Simulation summary

1. W single atom on defective free-standing 1H-MoS$_{2}$ monolayer with a seven-atom vacancy (1 Mo + its 6 S neighbours): rev-vdW-DF2 on r2SCAN+rVV10 geometries (remark: the same calculation in r2SCAN+rVV10 missed its lab check; includes a lasting relaxation of the sheet; the empty opening is metastable) transition-state energy for penetration relative to the free atom -8.58 eV, transition-state energy of through-layer migration, adatom on the pristine layer as reference -6.44 eV